When the CrTiC2(10-14) surface (R-3m, No. 166) is calculated with r2SCAN meta-GGA, the workfunction is 4.28 eV.

When perovskite CrSmO3 is calculated with r2SCAN+U, the bulk modulus K is 201 GPa.

When Ti5Si4 (P41212, No. 92) is calculated with r2SCAN, for the best-conducting or the mean polarisation (remark: above a zero of ε1 at 0.88 eV that is too damped to count), the lowest plasmon energy (best-conducting or mean polarization) is 18.82 eV.

We ran r2SCAN+rVV10 on Rb2GeSe3 (C2/m, No. 12) and found that its ΔE_f is -1.02 eV per atom.

We ran r2SCAN meta-GGA on the (112) surface of SrCdCl4 (I41/a) and found that its surface energy σ is 0.28 J/m^2.

We ran r2SCAN meta-GGA on NaAl5Ti2O12 (Pbam) and found that its phononic thermal conductivity κ_ph parallel to the crystallographic a axis at 300 K from the BTE at the r2SCAN level is 4.78 W/m-K, its b-axis lattice thermal conductivity at 300 K from the Boltzmann transport equation with r2SCAN is 4.05 W/m-K, its lattice thermal conductivity along [001] at 300 K obtained by solving the BTE with r2SCAN force constants is 16.87 W/m-K, its κ-weighted median phonon MFP (r2SCAN, BTE, 300 K) is 11.1 nm, its average lattice thermal conductivity κ_L at 300 K without isotope scattering (Boltzmann transport equation, r2SCAN) is 8.64 W/m-K and its 4ph scattering rate Γ_4ph normalised by the total rate for heat-carrying modes at 300 K (BTE with r2SCAN force constants) is 8.8 %.

We ran r2SCAN+U on BiNiO3 (P-1) and found that its rigidity modulus is 66 GPa and its Young's modulus is 170 GPa.

We ran r2SCAN meta-GGA on TaGaSrO5 (C2/c, No. 15) and found that its rigidity modulus is 51 GPa and its Young's modulus is 134 GPa.